Computed values

Task: estimate the PBEsol ΔSCF on r2SCAN+rVV10 geometries result for a surface Si atom (bonded to O and 2 Si, and to O of the adsorbate; 1.4 Å below the adsorbate-free surface's top heavy atom) beside reacted acetic acid (inserted into a surface Si-Si bond) on Si(100)-(2×1):H,OH with one of each on every dimer and all OH along the same edge of the row (areal coverage of 0.85 per square nanometer) (remark: other products may be lower).
Answer: core-level Si 2p3/2 binding energy (from the vacuum level of the adsorbate-free surface, calibrated to one measured line) 105.22 eV and core-level Si 2p3/2 binding-energy shift (relative to the substrate's own line) 1.50 eV